{"formula": "dangling bond of Si3≡Si• type near the Si(001)/Al2O3 interface", "case": "0.5 Å into the Si from interface 2, the lower (001) face of Si against Al2O3, total charge 0, reaction: among the atoms of Si• + HCl, a step that breaks O-H", "xc": "HSE06", "remark": "one path at one site in one model; a more direct path may be much lower; an end point may not be fully relaxed; more than one step, with one saddle converged; not checked against measurements", "TS energy referenced to the separated reactants, neutral dangling bond and gas-phase HCl [eV]": 0.84}